First-principles data

HSE06 ΔSCF on r2SCAN+rVV10 geometries run on fluorinated m-HfO₂(-111) slab with 18.3 F atoms per nm² of surface, F atom (bonded to H, and to Hf of the surface; donating an H bond to F) of intact adsorbed HF, at a coverage of 0.76/nm² (remark: not checked against measurements; the surface is metastable, as it has a lower form; a bond of the surface opens) finished: F 1s XPS chemical shift referenced to the F atom bonded to H in the free HF molecule = -0.62 eV